Calculated properties

- amorphous InGaZnO4, O atom (bonded to 2 Ga and 1 Zn; 3.68 Å from the defect) at an O vacancy (charge 0; the missing O was bonded to 2 In, 1 Ga and 1 Zn; nearest metals In at 1.8 Å, Zn at 1.9 Å, Ga at 2.2 Å, In at 2.7 Å and Zn at 3.2 Å): r2SCAN meta-GGA (remark: such values missed their lab check; a learned potential made the glass) nuclear quadrupole coupling constant C_Q of ¹⁷O 5.41 MHz, quadrupolar asymmetry parameter ηQ 0.15